{"formula": "cubic strontium titanium trioxide", "sg": "Pm-3m", "case": "hafnium atom occupying a titanium lattice site (HfTi)", "xc": "DFT-HSE06", "remark": "this charge state isn't settled", "closest hafnium–oxygen distance, charge state +1 [Å]": 2.03, "Hf dopant offset from the lattice site at q = +1 [Å]": 0.03, "closest hafnium–oxygen distance, charge state 0 [Å]": 2.04, "Hf dopant offset from the lattice site at q = 0 [Å]": 0.00}
{"formula": "yttrium aluminum garnet (Y3Al5O12)", "case": "hafnium atom occupying an yttrium lattice site (HfY)", "xc": "DFT-r2SCAN", "remark": "this charge state isn't settled", "closest hafnium–oxygen distance, charge state 0 [Å]": 2.24, "Hf dopant offset from the lattice site at q = 0 [Å]": 0.00}
{"formula": "ferroelectric lithium metaniobate", "case": "hafnium atom occupying a niobium lattice site (HfNb)", "xc": "DFT-HSE06", "closest hafnium–oxygen distance, charge state +3 [Å]": 1.93, "Hf dopant offset from the lattice site at q = +3 [Å]": 0.36, "closest hafnium–oxygen distance, charge state -1 [Å]": 2.00, "Hf dopant offset from the lattice site at q = -1 [Å]": 0.05}
{"formula": "quartz (silicon(IV) oxide)", "sg": "P3221", "case": "hafnium atom occupying a silicon lattice site (HfSi)", "xc": "DFT-r2SCAN", "closest hafnium–oxygen distance, charge state +1 [Å]": 1.88, "Hf dopant offset from the lattice site at q = +1 [Å]": 1.35, "closest hafnium–oxygen distance, charge state 0 [Å]": 1.92, "Hf dopant offset from the lattice site at q = 0 [Å]": 0.17, "closest hafnium–oxygen distance, charge state -2 [Å]": 1.92, "Hf dopant offset from the lattice site at q = -2 [Å]": 0.56}
{"formula": "monoclinic WO3 (tungstia)", "sg": "P21/c", "case": "hafnium atom occupying a tungsten lattice site (HfW)", "xc": "DFT-r2SCAN", "remark": "this charge state isn't settled", "closest hafnium–oxygen distance, charge state +2 [Å]": 1.92, "Hf dopant offset from the lattice site at q = +2 [Å]": 0.61, "closest hafnium–oxygen distance, charge state +1 [Å]": 1.93, "Hf dopant offset from the lattice site at q = +1 [Å]": 0.48, "closest hafnium–oxygen distance, charge state -2 [Å]": 1.94, "Hf dopant offset from the lattice site at q = -2 [Å]": 0.03}
{"formula": "ZnO (zinc monoxide)", "case": "hafnium atom occupying a zinc lattice site (HfZn)", "xc": "DFT-HSE06", "closest hafnium–oxygen distance, charge state +2 [Å]": 1.95, "Hf dopant offset from the lattice site at q = +2 [Å]": 0.05}
{"formula": "wurtzite beryllium monoxide", "sg": "P63mc", "case": "hafnium atom occupying a beryllium lattice site (HfBe)", "xc": "DFT-r2SCAN", "closest hafnium–oxygen distance, charge state -1 [Å]": 2.00, "Hf dopant offset from the lattice site at q = -1 [Å]": 0.52, "closest hafnium–oxygen distance, charge state -3 [Å]": 1.97, "Hf dopant offset from the lattice site at q = -3 [Å]": 0.39, "closest hafnium–oxygen distance, charge state -4 [Å]": 1.99, "Hf dopant offset from the lattice site at q = -4 [Å]": 0.42}
{"formula": "rhombohedral barium metatitanate", "sg": "R3m", "case": "hafnium atom occupying a titanium lattice site (HfTi)", "xc": "DD-RSH-CAM", "remark": "this charge state isn't settled", "closest hafnium–oxygen distance, charge state +2 [Å]": 1.95, "Hf dopant offset from the lattice site at q = +2 [Å]": 0.16, "closest hafnium–oxygen distance, charge state +1 [Å]": 2.04, "Hf dopant offset from the lattice site at q = +1 [Å]": 0.14, "closest hafnium–oxygen distance, charge state 0 [Å]": 2.04, "Hf dopant offset from the lattice site at q = 0 [Å]": 0.12}
{"formula": "tetragonal PbTiO3", "sg": "P4mm", "case": "Hf on Pb's site", "xc": "DFT-r2SCAN", "closest hafnium–oxygen distance, charge state +2 [Å]": 2.15, "Hf dopant offset from the lattice site at q = +2 [Å]": 0.29, "closest hafnium–oxygen distance, charge state +1 [Å]": 2.16, "Hf dopant offset from the lattice site at q = +1 [Å]": 0.28}
{"formula": "rhombohedral Pb2ZrTiO6 (lead zirconate titanate 50/50)", "sg": "R3m", "case": "hafnium atom occupying a zirconium lattice site (HfZr)", "xc": "DFT-r2SCAN", "remark": "this charge state isn't settled", "closest hafnium–oxygen distance, charge state +4 [Å]": 1.95, "Hf dopant offset from the lattice site at q = +4 [Å]": 0.36}
{"formula": "ferroelectric LiTaO3", "sg": "R3c", "case": "Hf on Li's site", "xc": "DFT-HSE06", "remark": "this charge state isn't settled", "closest hafnium–oxygen distance, charge state +3 [Å]": 2.03, "Hf dopant offset from the lattice site at q = +3 [Å]": 0.01, "closest hafnium–oxygen distance, charge state +2 [Å]": 2.06, "Hf dopant offset from the lattice site at q = +2 [Å]": 0.15}